{"compound": "COOH on Cp-precovered Ru(0001) (1.9 Cp/nm²)", "system": "1.59 nm² cell", "method": "optB88-vdW//rev-vdW-DF2", "remark": "the same calculation in rev-vdW-DF2 missed its lab check on clean surfaces; the clean surface's cell may differ in width", "adsorption energy difference from the bare surface (positive if weaker) [eV]": -0.12}
{"compound": "Mo(C6H6) adsorbed on Mo(110) precovered with 10.7 O per nm²", "system": "1.12 nm² cell", "method": "rev-vdW-DF2", "remark": "this method missed its lab check on clean surfaces; the layer has a lower arrangement that the search missed; it binds differently on the clean surface", "adsorption energy difference from the bare surface (positive if weaker) [eV]": 0.66}